Simulation summary

Formula  Case  Method  Remark  C-H bond length in the transition state (breaking bond) [Å]  TS imaginary mode frequency with a frozen slab (absolute value) [cm⁻¹]  net Bader charge on the adsorbate in the activated complex [e]  Zero-point energy correction to the forward activation energy [eV]
reaction RuCp2* → Ru(cyclo[CCHCHCHCH])(Cp)* + H* on Ru(10-15) precovered with 8.9 NH per nm²  surface cell area 1.69 nm²  rev-vdW-DF2  -  1.40  561  -0.24  -0.18
the reaction Ir(acac)3* → Ir(CH3C(O)CC(CH3)O)(acac)2* + H* on Ir(211) precovered with 1.1 acac per nm²  1.82 nm² cell, acac: acetylacetonate  rev-vdW-DF2  -  1.63  934  -0.24  -0.20
cyclo[CH2CH2CH2CH2CH2CH2]* → cyclo[CH2CH2CH2CH2CH2CH]* + H* on Al/Ru-terminated RuAl(110)  -  rev-vdW-DF2  -  1.64  886  -0.22  -0.15
the reaction Co(iPr-amd)2* → Co(CH3CH(CH3)NC(CH2)NCH(CH3)CH3)(iPr-amd)* + H* on Si-terminated CoSi2(111) precovered with 2.0 N(CH3)2 per nm²  1.49 nm² cell, iPr-amd: N,N'-diisopropylacetamidinate  rev-vdW-DF2  -  1.68  938  -0.26  -0.18
bond-breaking step Rh(CH2CHCH2)(CO)2* → Rh(CH2CHCH)(CO)2* + H* on oxygen-precovered rhodium (211), 7.5 O nm⁻²  surface cell area 1.07 nm²  rev-vdW-DF2  the layer rearranges into a higher form than its reference, and a lower one may exist  1.72  626  -0.05  -0.13